When the ZnSe$_{0.75}$Te$_{0.25}$/Si$_{0.09375}$Ge$_{0.90625}$ heterojunction, (110) orientation, at the in-plane lattice constant of Ge is calculated with HSE06 with spin–orbit coupling (remark: this method failed a lab check: barrier for electrons), the ΔE$_c$ (Si$_{0.09375}$Ge$_{0.90625}$ relative to ZnSe$_{0.75}$Te$_{0.25}$) is -0.136 eV. When BP(111)B [F$\bar{4}$3m] on top of MoS$_2$(0001) [P6$_3$/mmc] is calculated with r²SCAN+rVV10 with HSE06 band edges, the ΔE$_v$ (BP relative to MoS$_2$) is 0.59 eV and the ΔE$_c$ (BP relative to MoS$_2$) is 1.10 eV. When the F-terminated diamond(100)–ScRh interface is calculated with r²SCAN with HSE06 band edges (remark: this method failed its lab check), the n-type Schottky barrier is 0.37 eV and the p-type Schottky barrier is 4.93 eV. We ran r²SCAN+rVV10 with HSE06 band edges on GaN(0001)A [P6$_3$mc] on top of Ag$_2$SiS$_3$(10$\bar{1}$) [P2$_1$/c] and found that its ΔE$_v$ (GaN relative to Ag$_2$SiS$_3$) is -0.57 eV and its ΔE$_c$ (GaN relative to Ag$_2$SiS$_3$) is 0.12 eV. When CuAlSe$_2$(101) [I$\bar{4}$2d] grown on AgGaS$_2$(101) [I$\bar{4}$2d], coincidence cell 3 is calculated with r²SCAN+rVV10, the work of separation is 0.60 J/m^2, the closest atomic contact across the interface is 2.17 Å and the interface dipole is -0.03 eV. We ran r²SCAN+rVV10 with HSE06 band edges on NdSe$_2$(10$\bar{2}$) [P2$_1$/c] on top of CaGa$_2$As$_2$(10$\bar{1}$4) [R$\bar{3}$m] (remark: 4f levels left out) and found that its ΔE$_v$ (NdSe$_2$ relative to CaGa$_2$As$_2$) is -0.96 eV and its ΔE$_c$ (NdSe$_2$ relative to CaGa$_2$As$_2$) is -0.92 eV. We ran r²SCAN+rVV10 on AgAlS$_2$(101) [I$\bar{4}$2d] grown on BeTe(110) [F$\bar{4}$3m] and found that its work of separation is 0.38 J/m^2, its minimum distance across the interface d$_{min}$ is 2.09 Å and its interface dipole is 0.40 eV. We ran r²SCAN+rVV10 on the Na$_2$O(111) (antifluorite structure)–Mo(110) interface (remark: this method failed a lab check: a work of adhesion's change between two substrates) and found that its work of separation is 0.58 J/m^2, its work of adhesion W$_{ad}$ (at most 2γ_metal) is 0.58 J/m^2 and its θ$_c$ is 146 deg. When Fm-3m BaSe(100) on F-43m LuNiSb(110) is calculated with r²SCAN+rVV10 with HSE06 band edges, the ΔE$_v$ (BaSe relative to LuNiSb) is -2.56 eV and the ΔE$_c$ (BaSe relative to LuNiSb) is -0.24 eV. We ran r²SCAN+rVV10 with HSE06 band edges on SnSe(010) [Cmcm] on top of RuSb$_2$(101) [Pnnm] and found that its ΔE$_v$ (SnSe relative to RuSb$_2$) is -0.30 eV and its ΔE$_c$ (SnSe relative to RuSb$_2$) is -0.33 eV. We ran r2SCAN meta-GGA on the Ga$_2$AsSb(001)–TiNi$_2$Ga interface and found that its interfacial energy γ is 0.89 J/m^2. We ran r²SCAN+rVV10 on MgGeAs$_2$(100) [I$\bar{4}$2d] on top of CdSnP$_2$(100) [I$\bar{4}$2d], coincidence cell 2 (remark: not checked against measurements) and found that its ΔE$_v$ (MgGeAs$_2$ relative to CdSnP$_2$) is -0.01 eV and its ΔE$_c$ (MgGeAs$_2$ relative to CdSnP$_2$) is 0.38 eV. When amorphous SiO$_2$/largely crystalline HfO$_2$ with a mixed oxide layer of 50% Po and 50% Y at 3.6×10¹⁴ cations/cm² is calculated with r²SCAN with HSE06's opening (remark: a learned potential made the glass; this method failed its lab check), the computed slab band gap is 4.130 eV. When Bi$_2$S$_3$(100) [Pnma] grown on Ga$_2$AsP(100) [P$\bar{4}$m2] [zincblende (110)] is calculated with r²SCAN+rVV10, the work of separation is 0.49 J/m^2, the minimum distance across the interface d$_{min}$ is 2.45 Å and the interface dipole is -0.61 eV. When amorphous HfO$_2$ with a crystalline Nb$_3$Ru overlayer, with 4.5 O/nm² at the interface is calculated with r2SCAN meta-GGA (remark: a learned potential made the glass; this method failed its lab check), the EWF is 4.089 eV. We ran dielectric-dependent PBE0 on amorphous Zr0.9Sr0.1O1.9 on 4H-SiC (remark: a learned potential made the glass) and found that its computed band-gap energy of the gate insulator is 5.573 eV. We ran r²SCAN with HSE06 band edges on the InAlP$_2$(001)–CaSi interface (remark: this method failed a lab check: a barrier's change between two contacts on one III–V crystal; this method failed a lab check: a barrier's change between two nitrides or other such compounds on Si or Ge) and found that its n-type Schottky barrier is 0.80 eV and its p-type Schottky barrier is 1.43 eV. When Se substituting for Si at the NiSi(100)/Si(111) interface (1.3×10¹⁴ per cm²) is calculated with r2SCAN meta-GGA (remark: an idealized interface; this method failed its lab check), the Schottky barrier height for electrons is 0.28 eV and the Schottky barrier height for holes is 0.49 eV. We ran r²SCAN+rVV10 with HSE06 band edges on BeO(0001)A [P6$_3$mc] on top of InNbO$_4$(010) [P2/c] and found that its ΔE$_v$ (BeO relative to InNbO$_4$) is -2.13 eV and its ΔE$_c$ (BeO relative to InNbO$_4$) is 2.59 eV. We ran r2SCAN meta-GGA on the InAs(110)–WN interface and found that its interfacial energy γ is -0.81 J/m^2. When Ti$_2$AlN(0001) [P6$_3$/mmc] grown on GaTe(20$\bar{1}$) [C2/m] is calculated with r²SCAN+rVV10, the minimum distance across the interface d$_{min}$ is 2.58 Å and the interface dipole is 0.38 eV. We ran r²SCAN+rVV10 with HSE06 band edges on SrCl$_2$(111) [Fm$\bar{3}$m] on top of PbS(111) [Fm$\bar{3}$m] and found that its ΔE$_v$ (SrCl$_2$ relative to PbS) is -3.91 eV. When HfNI/HfSSe bilayer is calculated with r²SCAN+rVV10 with HSE06 band edges (remark: this method failed a lab check: barrier for holes), the ΔE$_v$ (HfSSe relative to HfNI) is -0.956 eV. When the AlN(000$\bar{1}$)–ErGa$_3$ interface is calculated with r2SCAN meta-GGA, the interfacial energy γ is 1.43 J/m^2. We ran r²SCAN+rVV10 on V$_3$Si(100) [Pm$\bar{3}$n] grown on Pb(100) [Fm$\bar{3}$m] and found that its work of separation is 2.16 J/m^2, its minimum distance across the interface d$_{min}$ is 2.83 Å and its ΔΦ (V$_3$Si relative to Pb) is 0.41 eV. When the TiB(210) (FeB structure)–Ti(0001) interface is calculated with r²SCAN+rVV10, the work of separation is 4.49 J/m^2, the work of adhesion W$_{ad}$ (at most 2γ_metal) is 4.49 J/m^2, the θ$_c$ is 30 deg and the interfacial distance is 1.77 Å. When the 4H-SiC(000$\bar{1}$)–ScAu interface is calculated with r²SCAN with HSE06 band edges (remark: this method failed its lab check), the n-type Schottky barrier is 1.63 eV and the p-type Schottky barrier is 1.51 eV. We ran r²SCAN+rVV10 on CdCN$_2$(11$\bar{2}$0) [R$\bar{3}$m] grown on CaNb$_2$O$_4$(010) [Pbcm] and found that its work of separation is 1.19 J/m^2, its minimum distance across the interface d$_{min}$ is 2.38 Å and its interface dipole is 0.90 eV. We ran r2SCAN meta-GGA on the GaN(10$\bar{1}$0)–Ti$_3$Au interface and found that its interfacial energy γ is 0.07 J/m^2. When a MoP(10$\bar{1}$1) [P$\bar{6}$m2]/GdGaO$_3$(100) [Pnma] Schottky contact is calculated with r²SCAN+rVV10 with HSE06 band edges (remark: this method failed a lab check: a barrier's change between two metals on one substrate; 4f levels left out), the n-type Schottky barrier is 2.22 eV and the p-type Schottky barrier is 3.61 eV. When amorphous Mg0.6Ca0.4O1 on 4H-SiC is calculated with r²SCAN with hybrid band edges (remark: a learned potential made the glass), the valence band discontinuity (barrier for holes) is 2.737 eV. We ran r²SCAN+rVV10 on Ca$_3$BiN(100) [Pm$\bar{3}$m] grown on HfZrO$_4$(001) [P2$_1$] [ferroelectric hafnia (100)] and found that its work of separation is 1.83 J/m^2, its minimum distance across the interface d$_{min}$ is 1.95 Å and its interface dipole is -1.14 eV.